Calculated properties

Crystal  Space group  System  Theory  Result
MoSn₂  No. 180  neutral Mo vacancy, Wyckoff 3c, x = 0.5, y = 0, z = 0, molybdenum-rich  r2SCAN meta-GGA  unrelaxed formation energy 1.09 eV; change of net moment 0.0 μB
tetragonal Ru₂Ge₃(1 0 0) surface  -  top layer Ge, then 2 Ru, from the bulk band edges  HSE06 hybrid DFT  ionization energy 4.5 eV
Sr6ScAl(BO3)6  R-3  O vacancy, site 18f at 0.01 0.26 0.19  r2SCAN with HSE06 band edges  zero phonon line (hole capture at charge 0) 3.46 eV; relaxation energy (hole capture at charge 0) 1.22 eV; mean phonon energy (hole capture at charge 0) 99 meV; classical barrier to nonradiative capture (hole capture at charge 0) 1.03 eV; emission peak if radiative (hole capture at charge 0) 2.24 eV; emission width at 300 K (hole capture at charge 0) 0.84 eV
Ag₃Sb(0 1 0) surface  No. 59  top layer AgSb, then 2 Ag and, on the other side, top layer 2 Ag, then AgSb  r2SCAN meta-GGA  mean surface energy 0.62 J/m²; mean tensile surface stress averaged over directions 1.0 N/m